Calculated properties

DFT-PBEsol gives LaTa2Ru3 in P4/mmm a DOS within ~0.4 eV of EF of 0.612 states/eV per atom and a frequency of the highest optical mode at Γ in the computed cell of 219.3 cm-1.
DFT-HSE06 gives AlAsB3N3 in Pm, no. 6 a DOS within ~0.4 eV of EF of 0.113 states/eV per atom and a frequency of the highest optical mode at Γ in the computed cell of 1167 cm-1.